r2SCAN+rVV10 gives Hg3(SeO4)(TeO3)2 (P21, no. 4) a static dielectric constant of 16.6.
r2SCAN predicts that strontium yttrium niobate (P21/c, no. 14) has a static dielectric constant of 30.7. Experiment gives it a static permittivity of 32 (ceramic, microwave frequency).
r2SCAN+rVV10 predicts that sodium magnesium orthophosphate (Pnma, no. 62) has a static dielectric constant of 5.9.
r2SCAN predicts that TaO(AsO4) (P212121, no. 19) has a static dielectric constant of 16.6.
r2SCAN+rVV10 gives K4Po3 (P63/mmc, no. 194) a static dielectric constant of 8.3.
r2SCAN predicts that AcTaO4 (P21/c, no. 14) has a static dielectric constant of 34.6.
r2SCAN+rVV10 gives Sc(SCN)Cl2 (Pmc21, no. 26) a static dielectric constant of 7.6.
r2SCAN+rVV10 gives Cs2Hf(BO3)2 (R-3m, no. 166) a static dielectric constant of 8.1.